{"formula": "HfZr3", "sg": "Pmm2", "xc": "DFT (r2SCAN)", "V/N [Å³ per atom]": 23.2}
{"formula": "monoclinic K₂ThCu₂S₄", "sg": "C2/m", "case": "biaxially strained by +0.5% in the (100) plane", "xc": "DFT (r2SCAN)", "static ε_r": 11.1}
{"formula": "AgPt2Zn", "sg": "I-4m2", "xc": "hybrid DFT (HSE06)", "electronic density of states near the Fermi level (within about 0.2 eV) [states/eV per atom]": 0.354, "Fermi velocity averaged over the Fermi surface [10⁵ m/s]": 7.266}
{"formula": "hexagonal TiNbCAs", "sg": "P6̄m2", "xc": "SCAN", "V/N [Å³ per atom]": 13.7}